Calculations on trigonal Hg2SSe (#156) with PBEsol+D3 yield an E_f of -0.25 eV atom⁻¹.
With DFT-r2SCAN, we obtain for a (11-20)-oriented rhombohedral CaZnO2 surface (#166) (6.4 Å film) an average nearest-neighbor distance of 2.083 angstrom, a film thickness (nucleus to nucleus) of 5.136 angstrom and a shortest interatomic contact of 1.977 angstrom.
Calculations on monoclinic Ca2ZrTiO6 (#12) with DFT-PBE yield a CBM effective mass of 0.86 mₑ.
Calculations on a thin film exposing the (10-10) face of Ta2C (about 8 Å thick, with V for the outermost Ta) with DFT-PBE yield an E_vac − EF of 3.36 eV.